Calculated properties

V4Ni (Fmmm), at a pressure of 12 GPa by HISS → theoretical bandgap energy 0.00 eV